Computed values

Pb3SeTe2 [Cmmm], at 6 GPa | r2SCAN | volume per atom 27.1 Å³ per atom
cubic Ba₂SnTiO₆ [Fm3̄m, no. 225] | r2SCAN | volume per atom 13.4 Å³ per atom
rhombohedral ScSiSe₃ [R3̄, no. 148] | HSE06+D3 | calculated E_g 2.09 eV
tetragonal CrNi [P4/mmm, no. 123], on the lattice of CrPt | PBEsol | avg. NN distance r_NN 2.653 Å | average of the 12 shortest interatomic distances from the Ni site 2.667 Å
hexagonal InGaO₃ [P6₁, no. 169] | PBEsol (remark: doubtful) | m_h* (harmonic average over directions) 8.726 m_0
cubic TiP [Fm3̄m, no. 225] | WC | calculated E_g 0.00 eV
orthorhombic Ru₂PdNi₃GeSi₂ [Ama2, no. 40] | mBEEF | density of states within about 0.4 eV of the Fermi energy 0.570 states/eV per atom
hexagonal MgCdZnSe₃ [P6₃mc, no. 186], at 1.5 GPa | SCAN0 | calculated E_g 3.10 eV
Sn4SSe2Te [P4mm] | LDA | volume per atom 27.1 Å³ per atom
hexagonal diamond Si [P63/mmc] | GW (G0W0 from PBE) | calculated smallest direct gap 1.657 eV; vs lab value: Si (Fd-3m): smallest direct gap 3.5 eV (approximate value)
triclinic C₁₀H₁₂O₈ [P1̄, no. 2], at 4 GPa | HLE16 (remark: doubtful) | m_h* (harmonic average over directions) 5.516 m_0
orthorhombic Pd₄NiCuSn₂ [Pmmm, no. 47] | HISS | calculated E_g 0.00 eV
PdNiSn2 [P4mm] | SevenNet-l3i5 (machine-learned potential) | E_form -0.20 eV per atom
PdCo3GeSi3 [R3], at 20 GPa | r2SCAN | volume per atom 10.9 Å³ per atom
Li2CsAsI6 [R-3] | PBEsol | m_h* (harmonic average over directions) 1.019 m_0 | VRH shear modulus G 5.86 GPa | aggregate Young's modulus Y (VRH) 14.86 GPa | elastic tensor component C11 25.54 GPa | elastic tensor component C12 7.56 GPa
Rb2SnH5F [I4mm], +2.25% uniaxial strain along [100], other dimensions held | r2SCAN | optical transition energy (median) 8.020 eV | elastic strain energy 0.423 meV/atom | uniaxial normal stress (compression negative) 0.574 GPa